crystal; symmetry; case; functional; remark; result
ordered Sn0.75Ge0.25Se; No. 6; -1.5% uniaxial strain along [010]; r2SCAN+rVV10; -; frequency of the lowest Γ-point optical mode (negative values denote imaginary frequencies) 34.09 1/cm
MgZnSe2; R-3m; -; DFT-LDA; without LO-TO splitting; highest phonon wavenumber at q = 0 (without LO–TO splitting) 275 1/cm
Y3Sc4N7; No. 160; -; GW (G0W0 from r2SCAN); -; computed band-gap energy 0.54 eV
Ga4AlAs2Bi3; No. 44; -; PET-OMat-S (machine-learned potential); -; average volume per atom 29.4 Å3/atom
PtSn2S3Se3; No. 156; +2.4% uniaxial strain along [0001]; rVV10; -; average volume per atom 24.0 Å3/atom
Sn2SiC; No. 156; -; HSE06 hybrid DFT; without LO-TO splitting; highest phonon wavenumber at q = 0 (without LO–TO splitting) 558 1/cm
RbAg2YCl6; R-3; -; SevenNet-l3i5 (machine-learned potential); without LO-TO splitting; highest phonon wavenumber at q = 0 (without LO–TO splitting) 242 1/cm
Pt2SrB2C; No. 139; -; DFT-LDA; -; ΔHf -0.53 eV atom⁻¹
Cu2AgTi; No. 139; on the lattice of TiRhCu2; HSE06 hybrid DFT; -; "N(E) within ~0.2 eV of EF 0.319 states/eV per atom; ⟨vF⟩ 5.102 10⁵ m/s"
Mo2AlSb3; P-4m2; -; MACE-MPA-0 (machine-learned potential); -; frequency of the lowest Γ-point optical mode (negative values denote imaginary frequencies) 91.20 1/cm
TiAl2CaO6; No. 148; -; HSE06+BSE; -; "binding energy of the lowest Q = 0 exciton 1.512 eV; lowest dipole-allowed exciton energy 3.838 eV; refractive index at 589 nm including excitonic effects 1.983"
LT-zirconium molybdate; -; -1.6% biaxial strain in the (001) plane; DFT (PBEsol); -; computed band-gap energy 3.13 eV